Calculated properties

La2ScTaO7 [Imma], Sn substituting for Sc, 1 in 4
functional: r2SCAN+rVV10
total spin magnetic moment of the cell: 1 Bohr magnetons
maximum site-projected spin moment: 0.110 Bohr magnetons